{"formula": "bare Ru(0001) following chlorine adsorption, 11.9 × 10¹⁴ cm⁻² Cl added", "case": "0.76 nm² supercell", "xc": "RPBE//r2SCAN+rVV10", "remark": "r2SCAN+rVV10 missed its lab check on level shifts", "surface work function [eV]": 5.49, "change in surface work function compared with the surface before modification [eV]": 0.69}
{"formula": "Mo", "sg": "Im-3m", "case": "free-standing 0.67 nm thick (110) film, 3 atomic layers, with 7.1 H atoms/nm² adsorbed in an ordered layer on the top face", "xc": "PBEsol on rescaled r2SCAN geometries", "remark": "this method missed its lab check on elements' work functions", "mean work function φ (upper and lower surfaces) [eV]": 4.71}